Computed values

Compound  Space group  Theory  Remark  Result
SrTa2Nb2O6  P4/mmm  r2SCAN meta-GGA  -  CIE L* 70; CIELAB red-green coordinate a* -10; CIELAB b* 4; CIELAB chroma C* 10
Sc6Ni2Cu  Immm  r2SCAN meta-GGA  -  CIE L* 78; CIELAB red-green coordinate a* 0.00; CIELAB b* 5; CIELAB chroma C* 5
SrHCl  P4/nmm  r2SCAN meta-GGA  -  bulk elastic modulus 43 GPa
Y4RhIn12  Im-3m  r2SCAN meta-GGA  -  density of states at the Fermi level 0.27 per eV per atom
V2Fe3Zn  P4/mmm  r2SCAN meta-GGA  -  volume scaling exponent of the magnetic moment 1.94; bulk modulus 132 GPa
NaCuCoF5  P-1  r²SCAN+U shifted to the HSE06 gap  -  long-wavelength index of refraction 1.48; ε∞ 2.20; refractive index at 589 nm 1.50; birefringence in the long-wavelength limit 0.055; Δn at 589 nm 0.063; Vd 41
CaScFe2Si2C  Cm  r2SCAN meta-GGA  metallic, and in good metals electrons carry most of the heat  K/G 1.30; longitudinal sound velocity vL 6.76 km s⁻¹; transverse elastic wave velocity vt 4.17 km s⁻¹; average elastic wave velocity vm 4.60 km s⁻¹; Debye temperature TD 557 K; κL,min 1.4 W/m-K
K5LiO2S  P4/mmm  r²SCAN+rVV10 shifted to the HSE06 gap  -  ordinary index no at 589 nm (E ⊥ c) 1.76; refractive index nc at 589 nm 1.74
NaTlAgCl3  P21/m  r²SCAN+rVV10  -  average Bader volume per Na atom 9.1 Å3; average Bader volume per Tl atom 30.1 Å3; average Bader volume per Ag atom 19.5 Å3; average Bader volume per Cl atom 30.9 Å3
Ga2TeSeS  Cc  r²SCAN+rVV10  -  CBM effective mass 0.25 m_e
K2SnCl4F2  C2/m  r²SCAN+rVV10  -  energy spacing of the two uppermost valence bands 0.34 eV
RbLiUTe3  P21/m  r²SCAN+rVV10  -  U-site μ_spin magnitude (incl. SOC) 2.05 Bohr magnetons
Sr2Mn12P7  P-6  r2SCAN meta-GGA  -  formation energy from the elements -0.6 eV per atom
MgCu3Al2  P4/mmm  r2SCAN meta-GGA  -  plasma energy 6.84 eV; square root of the mean-square Fermi velocity 10.2 ×10⁵ m/s; ρ·λ 11.4 ×10⁻¹⁶ Ω m²; lowest free-carrier plasma energy 6.57 eV; largest principal value of ωp 6.97 eV; product of resistivity and electron mean free path along the most favourable axis 10.9 ×10⁻¹⁶ Ω m²
C10H15N3O5  P21  r²SCAN+rVV10  -  atomic volume 8 Å³ per atom
Hf2NiPdCu2Ga2  P-4m2  r2SCAN meta-GGA  -  interband part of Im ε(ω) at a photon energy of 0.5 eV 16; interband part of Im ε(ω) at a photon energy of 0.75 eV 27; interband part of Im ε(ω) at a photon energy of 1 eV 30; interband part of Im ε(ω) at a photon energy of 1.25 eV 30; interband part of Im ε(ω) at a photon energy of 1.5 eV 24; interband part of Im ε(ω) at a photon energy of 2 eV 16